DFT results

Within HSE06, SiONH (P32) is found to have a calculated minimum direct energy gap of 6.81 eV, a D_calc of 2.33 g/cc and a decomposition energy ΔE_d (compound minus competing phases) of 20 meV/atom.
Within r2SCAN+D4, C6H4NBr2Cl (Pnma, no. 62) is found to have a ΔH_f of 0.0 eV/atom.
IrP2 (iridium diphosphide) (P21/c, no. 14) was studied in r2SCAN, where its D_calc equals 9.22 g/cc, its decomposition energy ΔE_d (compound minus competing phases) equals -137 meV/atom and its crystal binding energy relative to isolated atoms equals 5.46 eV/atom. Experiment gives it a density of 9.32 g/cm³ (300 K).
Ce3Pd3Bi4 (I-43d, no. 220) was studied in PBE, where its calculated band gap equals 0.2 eV.
Within r2SCAN+rVV10 with independent particles and HSE06's gap, where absorption reaches 1 per μm, TlYSe2 (R-3m, no. 166) (gap: HSE06, wavelength: 589, thickness: 500) (remark: by direct transitions alone, 1.11 eV above the indirect gap) is found to have an E(α = 1 μm⁻¹) of 2.86 eV.
rhombohedral strontium monouranate was studied in HSE06, where its calculated band gap equals 3.5 eV.
Th2CdAl3 (P6/mmm) was studied in r2SCAN, where its calculated band gap equals 0.0 eV.
U2TaC3 (P-3m1, no. 164) was studied in r2SCAN, where its D_calc equals 14.17 g/cc, its crystal binding energy relative to isolated atoms equals 7.40 eV/atom and its DOS at E_F equals 0.66 per eV per atom.